Simulation summary

DFT-PBEsol run on (0 1 0)-oriented orthorhombic SrZnSb2 surface (Pnma), 10.9 Å thick film finished: work function = 3.99 eV
OFR2 run on PdZn3 (Pm-3m), (111) surface, 8.8 Å film finished: work function = 4.56 eV
DFT-PBEsol run on (0 1 0)-oriented monoclinic In3Se2S2 surface (C2/m), 5.8 Å thick film finished: work function = 5.33 eV
HSE12s run on BaYPt2P2 (P-3m1), (11-20) surface, 10.3 Å film finished: work function = 3.60 eV
r²SCAN+SOC run on (0 1 0)-oriented orthorhombic HfTiSi surface (Pnma), 7.3 Å thick film finished: work function = 3.77 eV
DFT-PBEsol run on (1 1 0)-oriented tetragonal Ta4WMn5 surface (P4/mmm), 8.5 Å thick film finished: work function = 4.75 eV
DFT (r2SCAN) run on (1 0 0)-oriented tetragonal LaNiCuAl2 surface (P4/nmm), 10.6 Å thick film finished: work function = 3.74 eV
DFT-PBEsol run on (0 1 0)-oriented orthorhombic CaIr2B2 surface (Fddd), 6.9 Å thick film finished: work function = 4.46 eV
hybrid DFT (HSE06) run on aluminum, (10-11) slab, thickness of about 11 Å, with substitution of the outermost Al by In finished: work function = 3.95 eV
DFT (r2SCAN) run on Co6BSn2 (Fm-3m), (111) surface, 17.2 Å film finished: work function = 4.36 eV
DFT (r2SCAN) run on (1 1 0)-oriented cubic Mn2IrAl surface (F-43m), 4.1 Å thick film finished: work function = 4.19 eV
DFT-PBEsol run on (1 0 0)-oriented tetragonal Cu3In surface (I4/mmm), 5.7 Å thick film finished: work function = 4.49 eV
DFT (r2SCAN) run on (0 0 1)-oriented orthorhombic YNiAl3 surface (Pnma), 21.1 Å thick film finished: work function = 2.92 eV
HSEsol run on (1 1 0)-oriented tetragonal MgSc4Ag5 surface (P4/mmm), 9.4 Å thick film finished: work function = 3.72 eV
HISS run on (1 0 0)-oriented monoclinic AgSnMnTe3 surface (P2_1/m), 15.1 Å thick film finished: work function = 5.00 eV
r²SCAN+SOC run on Hf2ZnC (Cmcm), (001) surface, 4.5 Å film finished: work function = 3.49 eV
hybrid DFT (HSE06) run on (0 1 0)-oriented monoclinic Pt3Pd2Ga surface (C2/m), 4.2 Å thick film finished: work function = 5.03 eV
hybrid DFT (HSE06) run on (0 0 1)-oriented tetragonal Ba2VS4 surface (I4/mmm), 15.6 Å thick film finished: work function = 4.41 eV
hybrid DFT (HSE06) run on (10-10)-oriented hexagonal Sc3PtGa2Al3 surface (P-62m), 11.5 Å thick film finished: work function = 3.79 eV
DFT-PBEsol run on NbMoS4, Al atom occupying a Mo lattice site in a sheet, with 25% aluminum and +4% equibiaxial strain in the sheet plane finished: work function = 6.10 eV
DFT (r2SCAN) run on (10-10)-oriented trigonal AuCuSn2 surface (P-3m1), 7.3 Å thick film finished: work function = 4.34 eV
DFT (r2SCAN) run on (1 1 0)-oriented tetragonal Zr2Ta2Rh surface (I4/mmm), 7.0 Å thick film finished: work function = 4.20 eV
WC run on Ta2W, (110) slab, ~9 Å slab cut parallel to {611} of the cubic parent structure, with Mn occupying the outermost W sites finished: work function = 3.96 eV
rMGGAC run on Mg3Y2Au4, (10-10) slab, thickness ≈ 8 Å, indices referred to the ordered cell, Ag substituted for the outermost Au finished: work function = 3.31 eV
r²SCAN+SOC run on (1 0 0)-oriented tetragonal Pd2Au2Bi surface (P4/mbm), 14.5 Å thick film finished: work function = 4.79 eV
DFT-PBEsol run on (1 0 0)-oriented tetragonal Ta3Al2 surface (P4/mbm), 6.9 Å thick film finished: work function = 4.39 eV
r²SCAN+D3(BJ)-ATM run on (1 1 0)-oriented cubic WRuGe2 surface (Fm-3m), 6.5 Å thick film finished: work function = 4.57 eV
DFT-PBEsol run on (1 1 0)-oriented orthorhombic hafnium digermanide surface (Cmcm), 11.0 Å thick film finished: work function = 3.36 eV
WC run on (1 1 0)-oriented tetragonal SrSc4Ni5 surface (P4/mmm), 4.5 Å thick film finished: work function = 2.24 eV
v2-sregTM run on hexagonal niobium disulfide (P-6m2), 2D slab, number of layers: 3 finished: work function = 6.23 eV
r²SCAN+SOC run on Ta4Rh5 (I4/mmm), (100) surface, 8.4 Å film finished: work function = 4.20 eV
DFT-PBEsol run on (1 1 0)-oriented cubic Li2ZnSi surface (F-43m), 4.2 Å thick film finished: work function = 3.23 eV